DFT results

We ran hybrid DFT (HSE06) on tetragonal CsKNa₂Se₂ (P4mm) and found that its energy of formation is -1.19 eV per atom.

When LiAgTa2O6 (R3) is calculated with OFR2, the energy of formation is -2.41 eV per atom.

We ran hybrid DFT (HSE06) on tetragonal GePbTe₄ (I422) and found that its energy of formation is -0.04 eV per atom.

When rhombohedral Ge₄S₆SeTe (R3m) is calculated with PET-OMat-S (machine-learned potential), the energy of formation is -0.12 eV per atom.

When BaCa3Se4 (P4/mmm) is calculated with DFT (r2SCAN), the energy of formation is -2.26 eV per atom.

When hexagonal AlC₂Zr₅ (P-6m2) is calculated with hybrid DFT (HSE06) (remark: doubtful: it includes the strain energy of another functional's geometry), the energy of formation is -0.67 eV per atom.

When Mg3Zn2Cu (Cmmm) is calculated with hybrid DFT (HSE06), the energy of formation is -0.08 eV per atom.

When orthorhombic AlAsBN (Pmm2) is calculated with DFT (r2SCAN), the energy of formation is -0.27 eV per atom.

We ran hybrid DFT (HSE06) on orthorhombic MgO₄Sc₂ (Cmce) and found that its energy of formation is -3.24 eV per atom.

We ran DFT-PBEsol on Ti2GaN (P63/mmc) and found that its energy of formation is -1.35 eV per atom.

We ran PET-OMat-S (machine-learned potential) on In3Al3P5As (Cm) and found that its energy of formation is -0.40 eV per atom.

When SnGe2As3 (Cm) is calculated with r2SCAN+D3(BJ), the energy of formation is -0.05 eV per atom.

When MgAl5 (P1) is calculated with MACE-MPA-0 (machine-learned potential) (remark: doubtful), the energy of formation is 0.03 eV per atom.

We ran DFT (r2SCAN) on LiAgSc2S4 (I-4) and found that its energy of formation is -1.59 eV per atom.

When CrFeCoPb (F-43m) is calculated with PET-OMat-S (machine-learned potential), the energy of formation is 0.52 eV per atom.

We ran DFT (r2SCAN) on monoclinic Al₂O₄Sr (P2₁/m) and found that its energy of formation is -3.27 eV per atom. In the lab, Al2O4Sr (α, P21) shows a formation enthalpy of -2338.9 kJ/mol (298 K).

We ran DFT (r2SCAN) on orthorhombic STe₂Zn₃ (Imm2) and found that its energy of formation is -0.67 eV per atom.

When NbCu3 (Pm-3m) is calculated with hybrid DFT (HSE06), the energy of formation is 0.46 eV per atom.

When cubic Pb₇SnTe₈ (Fm-3m) is calculated with DFT-PBEsol, the energy of formation is -0.36 eV per atom.

We ran rev-vdW-DF2 on orthorhombic BaGa₂Se₂Te₂ (Cccm) and found that its energy of formation is -0.96 eV per atom.

When monoclinic ordered W₀.₇₅Mo₀.₂₅N (Pm) is calculated with r2SCAN+SOC, the energy of formation is -0.13 eV per atom.

We ran rev-vdW-DF2 on TaZnGe2 (P4/mmm) and found that its energy of formation is 0.10 eV per atom.

We ran hybrid DFT (HSE06) on rhombohedral Hg₂S₂Te₃Zn₃ (R3m) and found that its energy of formation is -0.48 eV per atom.

When Sn2Pt2S7Te (Cm) is calculated with DFT (r2SCAN), the energy of formation is -0.48 eV per atom.